- the reactant complex of the gas-phase reaction Zr(N(CH3)2)4 + SiH3NHSiH3 → Zr(N(SiH3)2)(N(CH3)2)3 + HN(CH3)2, singlet; second reactant: a molecular model of an imide bridge; surface modeled: silicon nitride: PBE0-D3(BJ)//ωB97X-D3(BJ) (remark: not checked against measurements) enthalpy relative to the separated reactants at 298 K -41.1 kJ/mol
- Ru in No. 194, atomic chlorine adsorbed on the (0001) surface, unreconstructed, with the A step (close-packed, with a square microfacet), on the vicinal (01-19) surface with terraces 10.5 Å wide on average, between A and B steps in turn, one Cl per 8.1 Å of step, with Cl at the step, in an hcp hollow, bonded to 2 Ru of the step's edge and 1 Ru of the terrace: GGA-PBEsol (remark: not checked against measurements; on a coarse k-mesh; may be a saddle) energy above the most favorable binding site at the step 0.18 eV
- gas-phase ion-pair dissociation e⁻ + TiBr4 → TiBr3⁺ + Br⁻ + e⁻: B2GP-PLYP-D3(BJ)//ωB97X-D3(BJ) (remark: not checked against measurements) thermodynamic energy threshold E_thr at 0 K 8.61 eV
- alpha-quartz SiO2 in No. 154, Cu interstitial complexed with a B substitutional on Si, charge -1, spin 1/2, about C2 symmetry, nucleus: Cu with 2 O at 2.07 Å and 1 Si at 2.34 Å, part of the defect and with the most spin: r²SCAN on HSE06 geometries (remark: this charge is never the stable one) net spin within the atom's Voronoi cell 0.328 electrons
- Mo in No. 229, [0-11] step (for a miscut toward (100)) on the (211) surface, unreconstructed, one layer high, from the vicinal (311) surface with terraces 7.2 Å wide, for the Mo atom with 13 neighbours within 3.25 Å: GGA-PBEsol outward displacement from the bulk position normal to the vicinal surface 0.05 Å, average relative bond-length change Δd/d_bulk -0.5 %, centre of the occupied d band (ε_d − E_F) -2.85 eV
- one Mg atom on a substrate-free GaS single layer with an isolated S vacancy in the uppermost S plane, where it lands from above: r²SCAN+rVV10 atoms-in-molecules (AIM) charge on Mg 1.56 e, Mg magnetic moment (Hirshfeld) 0.00 μ_B, total magnetisation 0 μ_B, minimum Mg–S distance 2.32 Å, minimum Mg–Ga distance 2.63 Å
- amorphous SiBCN (hydrogen content 8 at.%, cell composition Si28B24N54C8H10), reaction Si-N + H2 → Si-H + H-N of one molecule with one Si-N bond, at one 1.74 Å bond picked as typical, with the attacked Si bonded to 4 N, and the leaving N to 1 B and 2 Si at angles of 116° and 121° to the bond: r²SCAN+rVV10 (remark: this method missed its lab check on reaction energies; the glass is a bond-switching model; other bonds change too; this glass's gap and easiest reactions may be those of defects; the attacked bond doesn't fully break) ΔE_rxn (vs. free molecule + empty glass, negative = favourable) 1.50 eV
- AuAl2 in Fm-3m, fluorite-type structure, in tension along [110], other stresses relaxed: GGA-PBEsol true stress at 1% elongation 1.17 GPa, true stress at 2.5% elongation 3.19 GPa, true stress at 5% elongation 6.69 GPa, true stress at 7.5% elongation 10.0 GPa, true stress at 10% elongation 12.6 GPa, true stress at 12.5% elongation 13.9 GPa